Task: estimate the SevenNet-l3i5 (machine-learned potential) result for HfSeTe [P21/m] (remark: doubtful: it includes the strain energy of another functional's geometry).
Answer: ΔEf -1.09 eV/atom

Task: estimate the N12 result for ordered ZrSb0.5P0.5 [P63/mmc, No. 194].
Answer: ΔEf -1.27 eV/atom

Q: What does mBEEF give for CrAu3 [I4/mmm]?
A: The ΔEf is -0.16 eV/atom.

Q: What does PET-MAD-S 1.6 (machine-learned potential) give for As2In6N3P [P3m1, No. 156] (ordered P3m1 structure with 8% unlike-atom pairs)?
A: The ΔEf is -0.04 eV/atom.

Q: What does PET-MAD-S 1.6 (machine-learned potential) give for AsSTa [Immm, No. 71]?
A: The ΔEf is -0.79 eV/atom.

Q: What does DFT-PBEsol give for As2Cs4Mg [R-3m, No. 166]?
A: The ΔEf is -0.40 eV/atom.

Task: estimate the r²SCAN+D3(BJ) result for Se5V2 [Pmmn, No. 59].
Answer: ΔEf -0.40 eV/atom

Q: What does DFT-PBEsol give for Al4Cu2NiRh [Immm, No. 71]?
A: The ΔEf is -0.56 eV/atom.

Task: estimate the r²SCAN+rVV10 result for Al3Ni4 [I4/mmm, No. 139].
Answer: ΔEf -0.39 eV/atom

Task: estimate the DFT-PBEsol result for Cu3Li4 [I4/mmm, No. 139].
Answer: ΔEf 0.03 eV/atom

Task: estimate the DFT-PBEsol result for Cd3Mg3Se2Te4 [Cm, No. 8].
Answer: ΔEf -0.67 eV/atom

Task: estimate the DFT (LDA) result for GeNb3Ni2Si3 [Cm, No. 8] (remark: doubtful: it includes the strain energy of another functional's geometry).
Answer: ΔEf -0.55 eV/atom

Task: estimate the rev-vdW-DF2 result for Co7Pt2Y3 [R-3m, No. 166] (remark: doubtful: it includes the strain energy of another functional's geometry).
Answer: ΔEf -0.34 eV/atom

Task: estimate the PET-OMat-S (machine-learned potential) result for Rh3V [Pm-3m, No. 221].
Answer: ΔEf -0.38 eV/atom

Task: estimate the PET-OMat-S (machine-learned potential) result for PtRu4 [Immm, No. 71].
Answer: ΔEf 0.05 eV/atom

Q: What does LAK give for ZnAs2 (zinc diarsenide) [Pna21, No. 33] (remark: doubtful: it includes the strain energy of another functional's geometry)?
A: The ΔEf is -0.25 eV/atom.
In the lab, ZnAs2 (P21/c) shows a formation enthalpy of -10 kcal/mol, or -0.145 eV/atom (298 K).